{"compound": "trigonal Zn₄S₂SeTe", "space_group": "P3m1", "method": "GGA-PBEsol", "lowest optical phonon at the zone centre (negative if imaginary) [cm⁻¹]": 39.88}